Task: estimate the DFT-LDA result for Zr5SiN8 (space group I-4) (remark: doubtful).
Answer: m_h* (harmonic average over directions) 1.257 m₀

Q: What does DFT-LDA give for RbCaHfNbO6 (space group F-43m) (remark: doubtful)?
A: The m_h* (harmonic average over directions) is 1.315 m₀.